First-principles data

Mg2Ga2O5 (space group No. 3) by r²SCAN → formation enthalpy -2.5 eV per atom
ZnNiRuO4 (space group No. 91) by r2SCAN+U → maximum local moment m_max 1.64 Bohr magnetons, net magnetization 0.00 T, min(E_non-FM) − EFM -38 meV per magnetic atom
Mn3RuSi (space group No. 19) by r²SCAN → net magnetic moment μ 0.0 μB per atom
MgFeMo2O8 (space group No. 3) by r2SCAN+U → net magnetic moment μ 0.0 μB per atom